| formula | theory | remark | energy of the defect at the boundary minus that of the same defect in bulk NiAl [eV] |
|---|---|---|---|
| diffusion of the interstitial H along the Σ3 (111)[1-10] symmetric tilt grain boundary in CsCl-type NiAl | PBEsol | not checked against measurements | -0.61 |